DFT results

Crystal; Space group; Method; Remark; Result
TiV₂MoN₄; P3m1, No. 156; r2SCAN; -; "C33 807.6 GPa; C44 240.2 GPa; Hill-averaged Poisson ratio 0.226; longitudinal sound velocity vl (polycrystalline) 9.636 km/s; transverse elastic wave velocity in the polycrystal 5.733 km/s; elastic Debye temperature θD 902.4 K"
NbPt₃S₈; P3̄m1, No. 164; LDA; doubtful: it relaxed to a cell whose proportions differ from the given one's by over 8%; "C33 42.61 GPa; C44 33.98 GPa; Hill-averaged Poisson ratio 0.278"
RbLi₂Bi; R3̄m, No. 166; WC; -; "C33 20.85 GPa; C44 5.03 GPa; Hill-averaged Poisson ratio 0.193; longitudinal sound velocity vl (polycrystalline) 2.714 km/s; transverse elastic wave velocity in the polycrystal 1.674 km/s; elastic Debye temperature θD 174.7 K"
LaZrBi; P4/nmm; r2SCAN; -; "C33 122.8 GPa; C44 30.00 GPa; Hill-averaged Poisson ratio 0.304; longitudinal sound velocity vl (polycrystalline) 3.715 km/s; transverse elastic wave velocity in the polycrystal 1.972 km/s; elastic Debye temperature θD 212.2 K"